A C atom (bonded to 2 H, N and C; C-N 1.45 Å, C-C 1.53 Å) of intact adsorbed Zr(NEtMe)4 on adsorbate-free Ru(0001) (at a coverage of 0.63/nm²) was studied in RPBE ΔSCF on r2SCAN+rVV10 geometries (remark: its lab check passed, but had no case like this; the hole is probably overscreened in this small cell; a charge-transfer final state, so the main line may lie higher), where its C 1s binding energy (referenced to the Fermi level, calibrated to one measured line) equals 286.05 eV. A C atom (bonded to 3 C and N; C-C 1.53 Å, C-N 1.56 Å) of intact adsorbed SiH2(NHtBu)2 on beta-Si$_{3}$N$_{4}$ (0001) (clean surface) (at a coverage of 0.67/nm²) was studied in HSE06 ΔSCF on r2SCAN+rVV10 geometries (remark: its lab check passed, but had no case like this; the surface is metastable, as it has a lower form; partly dissociated, with a bond stretched by over 18%; at best metastable, as a reacted form is lower), where its C 1s core ionization energy (relative to the vacuum level of the surface with no adsorbate, calibrated using one experimental peak) equals 292.19 eV.